First-principles data

(10-14) NiCl₂ surface, top Ni atom (originally bonded to 5 Cl) carrying 1 DME (DME = 1,2-dimethoxyethane), surface unit cell of 1.44 nm² | r2SCAN+rVV10 | QTAIM charge of the Ni atom: 1.17 e | combined Bader charge of the ligands: 0.10 e | Δz of the Ni atom (positive outward): 0.15 Å | length of the shortest bond between Ni and a surface atom: 2.33 Å | number of surface atoms still bonded to the Ni atom: 5
NiF2(110), top Ni atom (originally bonded to 5 F), 1.20 nm² cell | r2SCAN+rVV10 | QTAIM charge of the Ni atom: 1.47 e | length of the shortest bond between Ni and a surface atom: 1.94 Å
4H-carborundum, point defect Ni_C, at the 2a Wyckoff position with 4 Si nearest neighbours, average distance 1.89 Å | r2SCAN (remark: this charge state isn't settled) | net atomic charge of Ni from Bader analysis, defect charge state 0: -1.88 e | net atomic charge of Ni from Bader analysis, defect charge state -1: -2.22 e